Q: What does r²SCAN+D3(BJ) give for a sheet of MnRuSe2 [P-4m2] (2 layers) (remark: doubtful)?
A: The net magnetic moment is 0.5 μB/atom.

Task: estimate the GGA-PBEsol result for a (100) slab of CsCaMnCl6 (cesium calcium manganese chloride) [No. 5] (film thickness 13.8 Å).
Answer: net magnetic moment 0.4 μB/atom

Task: estimate the r²SCAN+rVV10 result for a (010) slab of BaSrCrO4 (barium strontium chromium oxide) [No. 11] (film thickness 5.8 Å).
Answer: net magnetic moment 0.3 μB/atom

Q: What does GGA-PBEsol give for the (010) surface of CoCu4Al5 [C2/m] (4.0 Å film)?
A: The net magnetic moment is 0.1 μB/atom.

Task: estimate the HSE result for a film, in (110) orientation, of barium vanadium trisulfide (about 11 Å thick, with tellurium in place of the outermost sulfur).
Answer: net magnetic moment 0.2 μB/atom

Task: estimate the r²SCAN result for a (110) slab of intermetallic Fe2Al [No. 141] (film thickness 6.3 Å).
Answer: net magnetic moment 1.7 μB/atom

Q: What does HSE give for intermetallic Np2Rh2In [No. 127]?
A: The net magnetic moment is 1.4 μB/atom.

Q: What does HSE give for a (010) slab of ErSeO3Cl [No. 62] (film thickness 6.9 Å)?
A: The net magnetic moment is 0.5 μB/atom.

Q: What does GGA-PBEsol give for TiCo2Si [Fm-3m]?
A: The net magnetic moment is 0.5 μB/atom.
When it is measured, the saturation moment per atom is 0.49 μB (L2_1).

Task: estimate the r²SCAN+SOC result for intermetallic Pd5Ni2 [No. 139].
Answer: net magnetic moment 0.4 μB/atom

Task: estimate the BLYP+SOC result for AlB2-type chromium diboride.
Answer: net magnetic moment 0.3 μB/atom

Task: estimate the HSE03 result for the (001) surface of CrIrCo2 [Cmcm] (4.0 Å film).
Answer: net magnetic moment 1.9 μB/atom

Task: estimate the HSE result for intermetallic FeCo2Ga [No. 225].
Answer: net magnetic moment 1.4 μB/atom
In the lab, it shows a saturation moment per atom of 1.29 μB.

Q: What does HSE give for a (0001) slab of intermetallic Fe6Co [No. 166] (film thickness 5.7 Å)?
A: The net magnetic moment is 2.8 μB/atom.

Q: What does WC give for CoPt4Pd [P4/mmm]?
A: The net magnetic moment is 0.5 μB/atom.

Q: What does optPBE-vdW give for the (110) surface of ScTiCo2 [Fm-3m] (8.5 Å film)?
A: The net magnetic moment is 0.0 μB/atom.